Formula, Space group, Method, Cell volume per atom [Å3/atom]
orthorhombic MoTa7Nb, Imm2, DFT-PBEsol, 17.4
CoPt3Cu8Al2, Pm, MACE-MPA-0 (machine-learned potential), 13.4